DFT results

[DFT (LDA)] ordered AuAl0.5Ga0.5O2 [R-3m, no. 166]: elastic stiffness constant C33 = 529.4 GPa, elastic stiffness constant C44 = 33.02 GPa, ν_H = 0.342, longitudinal sound velocity v_l (polycrystalline) = 5.370 km s⁻¹, transverse acoustic velocity v_T in polycrystalline form = 2.633 km s⁻¹, θ_D^el = 393.1 K
[DFT-PBEsol] AlW4Ti5 [P4/mmm, no. 123]: elastic stiffness constant C33 = 235.4 GPa, elastic stiffness constant C44 = 46.57 GPa, ν_H = 0.369, longitudinal sound velocity v_l (polycrystalline) = 4.807 km s⁻¹, transverse acoustic velocity v_T in polycrystalline form = 2.192 km s⁻¹, θ_D^el = 294.3 K
[DFT-r2SCAN] Mn2NbV3 [P4/mmm, no. 123]: elastic stiffness constant C33 = 261.2 GPa, elastic stiffness constant C44 = 76.60 GPa, ν_H = 0.352, longitudinal sound velocity v_l (polycrystalline) = 6.487 km s⁻¹, transverse acoustic velocity v_T in polycrystalline form = 3.103 km s⁻¹, θ_D^el = 441.3 K
[DFT-PBEsol] ZnRu3Hf4 [P4/mmm, no. 123]: elastic stiffness constant C33 = 270.8 GPa, elastic stiffness constant C44 = 85.33 GPa, ν_H = 0.290, longitudinal sound velocity v_l (polycrystalline) = 4.750 km s⁻¹, transverse acoustic velocity v_T in polycrystalline form = 2.582 km s⁻¹, θ_D^el = 335.3 K
[r²SCAN+rVV10] MoWNbSe6 [P3m1, no. 156]: elastic stiffness constant C33 = 46.40 GPa, elastic stiffness constant C44 = 15.07 GPa, ν_H = 0.232
[DFT-PBEsol] FeIrCaP2 [I-4m2, no. 119]: elastic stiffness constant C33 = 170.2 GPa, elastic stiffness constant C44 = 92.70 GPa, ν_H = 0.219, longitudinal sound velocity v_l (polycrystalline) = 5.780 km s⁻¹, transverse acoustic velocity v_T in polycrystalline form = 3.466 km s⁻¹, θ_D^el = 465.3 K
[AM05] ordered Mg0.25Cd0.5Zn0.25Se [P-42m, no. 111]: elastic stiffness constant C33 = 64.44 GPa, elastic stiffness constant C44 = 23.62 GPa, ν_H = 0.360, longitudinal sound velocity v_l (polycrystalline) = 3.849 km s⁻¹, transverse acoustic velocity v_T in polycrystalline form = 1.800 km s⁻¹, θ_D^el = 202.9 K
[rVV10] ordered PtSe1.2Te0.8 [P-3m1, no. 164]: elastic stiffness constant C33 = 49.27 GPa, elastic stiffness constant C44 = 28.29 GPa, ν_H = 0.272
[DFT-PBEsol] Mo2Zr5 [I4/mmm, no. 139]: elastic stiffness constant C33 = 142.1 GPa, elastic stiffness constant C44 = 55.44 GPa, ν_H = 0.328, longitudinal sound velocity v_l (polycrystalline) = 4.911 km s⁻¹, transverse acoustic velocity v_T in polycrystalline form = 2.483 km s⁻¹, θ_D^el = 305.1 K
[DFT-PBEsol] GaZnCo4N2 [P-6m2, no. 187]: elastic stiffness constant C33 = 374.2 GPa, elastic stiffness constant C44 = 80.88 GPa, ν_H = 0.335, longitudinal sound velocity v_l (polycrystalline) = 6.037 km s⁻¹, transverse acoustic velocity v_T in polycrystalline form = 3.008 km s⁻¹, θ_D^el = 467.6 K
[DFT-PBEsol] Sc4Sb2PSe [P4/mmm, no. 123], with the lattice vectors of Sc4As2PSe: elastic stiffness constant C33 = 313.0 GPa, elastic stiffness constant C44 = 33.29 GPa, ν_H = 0.297, longitudinal sound velocity v_l (polycrystalline) = 6.078 km s⁻¹, transverse acoustic velocity v_T in polycrystalline form = 3.263 km s⁻¹, θ_D^el = 404.6 K
[DFT-r2SCAN] Ni5GaP [P4/mmm]: elastic stiffness constant C33 = 319.0 GPa, elastic stiffness constant C44 = 110.9 GPa, ν_H = 0.293, longitudinal sound velocity v_l (polycrystalline) = 6.398 km s⁻¹, transverse acoustic velocity v_T in polycrystalline form = 3.464 km s⁻¹, θ_D^el = 513.6 K
[DFT-PBEsol] AlAgSr [P-62m, no. 189], with the lattice vectors of SrAgIn: elastic stiffness constant C33 = 55.81 GPa, elastic stiffness constant C44 = 26.48 GPa, ν_H = 0.388
[DFT-HSE06] Hf4MoIr3 [I4/mmm]: elastic stiffness constant C33 = 400.8 GPa, elastic stiffness constant C44 = 89.61 GPa, ν_H = 0.324, longitudinal sound velocity v_l (polycrystalline) = 4.442 km s⁻¹, transverse acoustic velocity v_T in polycrystalline form = 2.268 km s⁻¹, θ_D^el = 291.9 K
[DFT-PBEsol] ordered Mg0.5Cd0.5Zn2Rh4Sn [I4/mmm, no. 139]: elastic stiffness constant C33 = 249.1 GPa, elastic stiffness constant C44 = 99.71 GPa, ν_H = 0.313, longitudinal sound velocity v_l (polycrystalline) = 5.216 km s⁻¹, transverse acoustic velocity v_T in polycrystalline form = 2.723 km s⁻¹, θ_D^el = 372.4 K
[DFT-r2SCAN] Hf3PdNi2 [P4/mmm]: elastic stiffness constant C33 = 208.8 GPa, elastic stiffness constant C44 = 41.51 GPa, ν_H = 0.395, longitudinal sound velocity v_l (polycrystalline) = 4.062 km s⁻¹, transverse acoustic velocity v_T in polycrystalline form = 1.690 km s⁻¹, θ_D^el = 223.3 K
[DFT-PBEsol] Sc8SnP6 [R-3], at 1.5 GPa: elastic stiffness constant C33 = 60.47 GPa, elastic stiffness constant C44 = 60.01 GPa, ν_H = 0.296, longitudinal sound velocity v_l (polycrystalline) = 5.340 km s⁻¹, transverse acoustic velocity v_T in polycrystalline form = 2.872 km s⁻¹, θ_D^el = 349.7 K
[DFT-r2SCAN] ordered Si0.125Ge0.875 [P-4m2, no. 115]: elastic stiffness constant C33 = 131.6 GPa, elastic stiffness constant C44 = 70.10 GPa, ν_H = 0.196, Vickers hardness (empirical model) = 8.718 GPa, longitudinal sound velocity v_l (polycrystalline) = 5.544 km s⁻¹, transverse acoustic velocity v_T in polycrystalline form = 3.410 km s⁻¹
[DFT (LDA)] MgBaPF [P4/nmm, no. 129]: elastic stiffness constant C33 = 76.85 GPa, elastic stiffness constant C44 = 38.16 GPa, ν_H = 0.252, longitudinal sound velocity v_l (polycrystalline) = 5.074 km s⁻¹, transverse acoustic velocity v_T in polycrystalline form = 2.924 km s⁻¹, θ_D^el = 351.1 K
[DFT-PBEsol] Ni4Pt5Rh [P4/mmm, no. 123]: elastic stiffness constant C33 = 310.1 GPa, elastic stiffness constant C44 = 137.5 GPa, largest atomic spin magnetic moment = 0.686 μ_B, ν_H = 0.320, longitudinal sound velocity v_l (polycrystalline) = 4.872 km s⁻¹, transverse acoustic velocity v_T in polycrystalline form = 2.508 km s⁻¹
[DFT-PBEsol] Y2MnPt3Si4 [P-4m2]: elastic stiffness constant C33 = 243.6 GPa, elastic stiffness constant C44 = 71.61 GPa, ν_H = 0.324, longitudinal sound velocity v_l (polycrystalline) = 5.242 km s⁻¹, transverse acoustic velocity v_T in polycrystalline form = 2.674 km s⁻¹, θ_D^el = 351.1 K
[DFT-PBEsol] HfZrSbP [P-6m2]: elastic stiffness constant C33 = 210.8 GPa, elastic stiffness constant C44 = 123.8 GPa, ν_H = 0.258, longitudinal sound velocity v_l (polycrystalline) = 5.122 km s⁻¹, transverse acoustic velocity v_T in polycrystalline form = 2.925 km s⁻¹, θ_D^el = 354.7 K
[DFT-r2SCAN] AuAgCu4Y6 [I4/mmm, no. 139]: elastic stiffness constant C33 = 121.3 GPa, elastic stiffness constant C44 = 34.34 GPa, ν_H = 0.313, longitudinal sound velocity v_l (polycrystalline) = 4.170 km s⁻¹, transverse acoustic velocity v_T in polycrystalline form = 2.174 km s⁻¹, θ_D^el = 259.8 K
[GAM] IrKTe2 [P-3m1, no. 164]: elastic stiffness constant C33 = 51.28 GPa, elastic stiffness constant C44 = 18.28 GPa, ν_H = 0.255, longitudinal sound velocity v_l (polycrystalline) = 3.264 km s⁻¹, transverse acoustic velocity v_T in polycrystalline form = 1.871 km s⁻¹, θ_D^el = 200.0 K
[DFT-PBEsol] AuNiZrSi2 [I-4m2, no. 119], with the lattice vectors of ZrNiCuSi2: elastic stiffness constant C33 = 411.4 GPa, elastic stiffness constant C44 = 98.52 GPa, ν_H = 0.348, longitudinal sound velocity v_l (polycrystalline) = 6.201 km s⁻¹, transverse acoustic velocity v_T in polycrystalline form = 2.990 km s⁻¹, θ_D^el = 418.5 K
[DFT-r2SCAN] LaCaNaBr6 [P3, no. 143]: elastic stiffness constant C33 = 47.47 GPa, elastic stiffness constant C44 = 21.46 GPa, ν_H = 0.317, longitudinal sound velocity v_l (polycrystalline) = 3.495 km s⁻¹, transverse acoustic velocity v_T in polycrystalline form = 1.809 km s⁻¹, θ_D^el = 197.8 K
[DFT-r2SCAN] Al3Rh4Sc [R-3m, no. 166]: elastic stiffness constant C33 = 326.1 GPa, elastic stiffness constant C44 = 99.96 GPa, ν_H = 0.281, longitudinal sound velocity v_l (polycrystalline) = 6.414 km s⁻¹, transverse acoustic velocity v_T in polycrystalline form = 3.541 km s⁻¹, θ_D^el = 487.5 K
[SG4] CsCaBi [P4/nmm], at 3 GPa: elastic stiffness constant C33 = 44.72 GPa, elastic stiffness constant C44 = 2.76 GPa, ν_H = 0.380, longitudinal sound velocity v_l (polycrystalline) = 2.678 km s⁻¹, transverse acoustic velocity v_T in polycrystalline form = 1.180 km s⁻¹, θ_D^el = 117.3 K
[DFT-PBEsol] TaAg3SeTe3 [R3m, no. 160]: elastic stiffness constant C33 = 166.6 GPa, elastic stiffness constant C44 = 14.80 GPa, ν_H = 0.334, longitudinal sound velocity v_l (polycrystalline) = 3.272 km s⁻¹, transverse acoustic velocity v_T in polycrystalline form = 1.635 km s⁻¹, θ_D^el = 185.6 K
[DFT-r2SCAN] Ni2RhIrMo4 [P4/mmm, no. 123]: elastic stiffness constant C33 = 417.1 GPa, elastic stiffness constant C44 = 155.0 GPa, ν_H = 0.315, longitudinal sound velocity v_l (polycrystalline) = 6.065 km s⁻¹, transverse acoustic velocity v_T in polycrystalline form = 3.154 km s⁻¹, θ_D^el = 438.0 K
[DFT-r2SCAN] ordered CdS0.25Te0.75 [P3m1, no. 156]: elastic stiffness constant C33 = 74.06 GPa, elastic stiffness constant C44 = 11.88 GPa, ν_H = 0.355, longitudinal sound velocity v_l (polycrystalline) = 3.366 km s⁻¹, transverse acoustic velocity v_T in polycrystalline form = 1.595 km s⁻¹, θ_D^el = 167.1 K
[rVV10] ordered TiSe1.2Te0.8 [P-3m1, no. 164]: elastic stiffness constant C33 = 39.12 GPa, elastic stiffness constant C44 = 12.19 GPa, ν_H = 0.264